Si(100)-(2×1), with one Cl on each dimer atom, etch step Cl2(g) → Cl (held as an anion, near the surface but with no covalent bond to it) + Cl (on the site's own Si and its neighbour Si), with the surface's Si-Si (the named bond) parted (the first reaction of Cl2 near the Si-Si dimer bond of (*Ge)2(*SiCl)SiCl; Ge in place of two of the site's Si neighbours), 1.18 nm² cell
functional: HSE06-D3(BJ)//r2SCAN+rVV10 with a ωB97M-V cluster correction
remark: r2SCAN+rVV10 missed its lab check on barriers; another bond may react more easily
activation barrier (from the adsorbed state): 0.99 eV
transition-state energy (relative to the separated reactants): 0.82 eV
reverse barrier: 0.71 eV
overall barrier (largest rise from any state to a later one): 0.99 eV

alpha-quartz SiO2 (P3221), Pd on Si's site, net spin 2 μB at charge 0 and 1 μB at charge -1, in a metastable form at charge 0
functional: r2SCAN + one-dimensional multiphonon theory with HSE06 coupling
remark: a lower state was found; other routes probably dominate; depends on where the coupling is taken; such values missed their lab check badly, and real capture can be far faster
direct multiphonon capture cross-section at 300 K (hole capture at charge -1): 1.9e-16 cm²

monoclinic InGaZnO₄ (P2/m), Mg incorporated on the Zn sublattice, Ga and Zn ordered in rows, charge 0, atom: O with 2 Ga at 1.87 to 2.16 Å, 1 Mg at 1.97 Å and 1 Zn at 1.98 Å, 2.0 Å from the defect
functional: r2SCAN ΔSCF
remark: such values missed their lab check
core-level O 1s binding-energy shift (relative to the same site in the perfect crystal): -0.10 eV
core-level O 1s binding-energy shift (relative to the mean over O's sites in the perfect crystal): -0.03 eV
initial-state part of the O 1s shift (relative to the same site in the perfect crystal): -0.27 eV
final-state (screening) part of the O 1s shift (relative to the same site in the perfect crystal): 0.17 eV

the reaction Al(N(CH3)2)Cl2* → Al(N(CH3)2)Cl* + Cl* on Al-terminated RuAl(100)
functional: rev-vdW-DF2
Al-Cl distance in the transition state (breaking bond): 3.96 Å
magnitude of the transition state's imaginary frequency (rigid slab): 15 cm-1
net Bader charge on the adsorbate in the transition state: -0.60 e
zero-point correction to the forward barrier: -0.03 eV

non-polar orthorhombic HfO₂ (space group Pbcn) doped with 6.25 cat.% Nd and charge-balanced by oxygen vacancies on 1.56% of oxygen sites, zero external stress, random alloy modelled by one Hf₃₀Nd₂O₆₃ SQS
functional: r2SCAN+rVV10
mean Bader charge of Nd: 2.22 e
mean Bader charge of Hf: 2.73 e
mean Bader charge of O: -1.37 e

MoOCl on tetragonal MoSi₂(112) with Si termination
functional: RPBE//rev-vdW-DF2
remark: the same calculation in rev-vdW-DF2 missed its lab check
adsorption energy (negative if bound): -4.57 eV
formation energy (against Mo(s), HCl(g), H2O(g) and H2(g)): -1.82 eV

S-substituted InP (F-43m, 3.12% S occupancy on the P site, 6.1×10²⁰ cm⁻³), periodically arranged neutral impurities, cell dimensions from r2SCAN+rVV10 for the undoped crystal, no spin-orbit interaction
functional: r2SCAN
remark: the same calculation in HSE06 missed its lab check
computed change in the band gap (undoped host with as many electrons in jellium): -0.010 eV

pseudomorphic aluminum on silver (111)
functional: rev-vdW-DF2
remark: the same calculation in r2SCAN+rVV10 missed its lab check on wetting
energy per atom to add monolayer 1 from the unstrained bulk metal (negative if it wets): -0.09 eV
energy per atom to add monolayer 2 from the unstrained bulk metal: -0.05 eV
energy per atom to add monolayer 3 from the unstrained bulk metal: 0.03 eV
change in surface energy from the first monolayer, against the bulk metal: -0.21 J/m²
binding energy per atom of the first monolayer against free atoms (positive if bound): 3.44 eV
energy per atom to bury the first monolayer under the substrate's top layer: -0.04 eV

a-In–Ga–Zn–O with cation ratio In:Ga:Zn = 3:2:1, O atom (bonded to 3 In and 1 Ga at 1.85 to 2.32 Å), non-defective cell, melt-quench realization 2
functional: HSE06 on r2SCAN geometries
remark: such values missed their lab check; a learned potential made the glass; the sign means little, as η is near 1
quadrupole coupling C_Q of ¹⁷O: -2.72 MHz

gaseous Sc(NH2), name: amidoscandium
functional: binary-encounter-Bethe (BEB) theory on Hartree-Fock orbitals with an ωB97M-V threshold
remark: not checked against measurements; its ionization threshold is unsure; Hartree-Fock's electronic state may differ from DFT's
peak total electron-impact ionization cross section: 7.84 Å²
electron energy at the peak of the ionization cross section: 55 eV

wurtzite GaN (P6₃mc), Ge incorporated on the N sublattice, charge +2, spin 3/2, about C3v symmetry, nucleus: Ga with 4 N at 1.92 to 1.96 Å, 5.0 Å from the atom with the most spin, mean of 6 alike
functional: PBEsol on HSE06 geometries
net spin on the atom (in its Voronoi cell): 0.009 electrons

pristine β-Si₃N₄(0001), C atom (in C3H8N; bonded to 3 H and N) of the adsorbed product of the step Hf(NEtMe)4 → Hf(NEtMe)3* + NEtMe*, 0.67 nm⁻² coverage
functional: r2SCAN on r2SCAN+rVV10 geometries
remark: the surface is metastable, as it has a lower form; the product may have lower forms
Bader charge of C (ground state): 0.34 e
Bader charge of C (with the core hole, counting its charge): -0.78 e
adsorbate's gain of Bader electrons with the core hole (which overstates the charge transfer): 0.16

amorphous In-Ga-Zn oxide (In:Ga:Zn = 1:3:2), Ga atom (bonded to 4 O at 1.82 to 1.89 Å) (the 3rd highest in coupling of 3 such), defect-free, quenched sample 1
functional: r2SCAN with semicore states
remark: such values missed their lab check; a learned potential made the glass
quadrupole coupling C_Q of ⁷¹Ga: 17.7 MHz

intergranular diffusion of Cu along the Σ5 (310)[001] symmetrical tilt boundary in fcc Au
functional: PBEsol
remark: the same calculation in r2SCAN missed its lab check
energy of the substitutional Cu above the most stable state of Cu there: 0.00 eV
energy of the pair of substitutional Cu and a vacancy on Au sites above the most stable state of Cu there: 0.42 eV
energy of the Cu interstitial or interstitialcy above the most stable state of Cu there: 0.44 eV

slab model of the tetragonal HfO₂ (112) surface (P42/nmc, free-standing, 8 cation layers), indexed with a = 3.6 Å, b = 3.6 Å, c = 5.2 Å, 2 × (O → 2 F) per 36 Å² surface cell on each side
functional: r2SCAN on r2SCAN+rVV10 geometries
remark: not checked against measurements
energy of the crystal that it was cut from relative to the bulk monoclinic (P21/c) phase: 147.5 meV per cation

single Sn impurity in carbon-doped silicon oxide (SiCOH) with 25% CH₂ bridging, defect charge 0, energetically preferred site of each cell, arithmetic mean over cells
functional: r2SCAN+rVV10 on r2SCAN geometries
remark: not checked against measurements; the glass is a bond-switching model
solution energy (against bulk Sn): 1.81 eV
solution energy (against a free Sn atom): -1.58 eV

Cu (Fm-3m), Si-Si pair (Si on Cu's site), 108-site supercell
functional: RPBE on rescaled r2SCAN geometries
remark: the same calculation in r2SCAN missed its lab check on indium's pairs in Cu and Ag; may not be converged with the k-mesh
binding energy (of the most stable configuration found, positive if they attract): 0.019 eV

the gas-phase dissociative ionization e⁻ + SnMeI3 → SnMeI2⁺ + I + 2 e⁻
functional: B2GP-PLYP-D3(BJ)//ωB97X-D3(BJ)
remark: not checked against measurements
thermochemical threshold energy at 0 K: 9.79 eV

the Σ13 (31-40)[0001] symmetric tilt grain boundary in hcp Ti
functional: r2SCAN
remark: r2SCAN puts another bulk phase lower; a lower structure may exist; the boundary is a wide layer; the boundary was relaxed in a higher electronic state
radius of the largest interstitial hole, to the nearest nucleus: 2.04 Å

gaseous GeCl2(NH3)⁻, doublet, in loosely held pieces, anion of: amminedichlorogermanium
functional: ωB97X-D3(BJ)
Hirshfeld charge on the Ge atom: -0.18 e
Hirshfeld charge on each Cl atom: -0.37 e
Hirshfeld spin population on the Ge atom: 0.84
Hirshfeld spin population on each Cl atom: 0.07

surface reaction BH₂OH_ads → BHOH_ads + H_ads on single-crystal Mo(321)
functional: harmonic transition-state theory on RPBE//rev-vdW-DF2
log10 of the forward rate constant in s⁻¹ (200 °C): 12.3
log10 of the forward rate constant in s⁻¹ (300 °C): 12.5
log10 of the forward rate constant in s⁻¹ (400 °C): 12.7
log10 of the backward rate constant in s⁻¹ (300 °C, per site at unit coverages): 5.8
log10 of the reaction probability per collision from the gas (300 °C): 0.0

gaseous TiS⁻, doublet, anion of: titanium monosulfide
functional: ωB97X-D3(BJ)
Hirshfeld charge on the Ti atom: -0.37 e
Hirshfeld charge on the S atom: -0.63 e
Hirshfeld spin population on the Ti atom: 1.09
Hirshfeld spin population on the S atom: -0.10

interstitial hydrogen at the (101) twin boundary in C54 TiSi₂, most stable interstitial site, one solute atom per 0.80 nm², with a the shortest axis and c the longest
functional: r2SCAN
remark: not checked against measurements
segregation energy from an interstitial site in bulk TiSi2 (negative if bound): 0.10 eV

unimolecular decomposition of gaseous Co(NH₂)⁻ to NH₂ and the atomic anion Co⁻
functional: ωB97M-V//ωB97X-D3(BJ)
remark: not checked against measurements
dissociation energy at 0 K: 2.84 eV

monoclinic (P21/c) HfO2 with Sr on 6.25% of the cation sites and compensating vacancies on 3.12% of the O sites, with the dopants filling adjacent cation planes in turn, normal to the polar phase's c axis, stress-free, Hf30Sr2O62 cell
functional: HSE06
remark: not checked against measurements
mean optical permittivity: 4.17

anatase cell of 8 TiO₂ units in which yttrium replaces 1 of the titanium atoms and chlorine replaces 1 of the oxygen atoms, most stable configuration found, fully relaxed cell, Cm symmetry, parent anatase axes a ≤ b
functional: r2SCAN+rVV10
remark: not checked against measurements; functionals give different space groups; the cell is polar, so this may be a frozen ferroelectric's response; includes local shifts around the defects
ionic polarization from formal charges: 7.2 μC/cm²

gaseous InMeCl⁺, singlet, cation of: chloro(methyl)indium
functional: ωB97X-D3(BJ)
In-C distance: 2.081 Å
In-Cl distance: 2.211 Å
C-In-Cl angle: 180 degrees

reaction of adsorbed hfac with adsorbed HCOOH to give adsorbed Hhfac and adsorbed HCOO on Ru(0001), Hhfac: hexafluoroacetylacetone (enol), hfac: hexafluoroacetylacetonate
functional: r2SCAN+rVV10//rev-vdW-DF2
remark: the same calculation in rev-vdW-DF2 missed its lab check; a lower minimum lies just before the saddle
activation barrier from the separately adsorbed reactants: 0.06 eV

surface reaction CH₃NCH₂_ads → CH₃NCH_ads + H_ads on single-crystal W(110)
functional: rev-vdW-DF2
C-H distance in the transition state (breaking bond): 1.63 Å
magnitude of the transition state's imaginary frequency (rigid slab): 830 cm-1
net Bader charge on the adsorbate in the transition state: -1.07 e
zero-point correction to the forward barrier: -0.11 eV

polar orthorhombic (Pca21) Hf₀.₅Zr₀.₅O₂ with Pb on 9.38% of the cation sites and compensating vacancies on 4.69% of the O sites, no applied stress, one quasirandom Zr₁₅Hf₁₄Pb₃O₆₁ supercell, lowest-energy route found for polarity inversion of 32 f.u., path unconstrained
functional: r2SCAN+rVV10
volume per cation site (at the transition state): 33.85 Å³
computed band gap (at the transition state): 3.22 eV

gas-phase ion-pair formation e⁻ + SbH2Et → SbHEt⁺ + H⁻ + e⁻
functional: ωB97M-V//ωB97X-D3(BJ)
remark: not checked against measurements
thermochemical threshold energy at 0 K: 9.74 eV

WCl on tetragonal WSi₂(112) with Si termination
functional: rev-vdW-DF2
remark: this method missed its lab check
formation energy (against W(s), HCl(g) and H2(g)): -1.04 eV